gallium(II) sulfide, 2D form, +4.8% in-plane biaxial strain / PBEsol+D3(BJ) / ionization potential 6.0 eV
Ti2ScKO6 [Amm2] / r²SCAN+D3(BJ) (remark: doubtful: it includes the strain energy of another functional's geometry) / formation energy per atom -3.2 eV atom⁻¹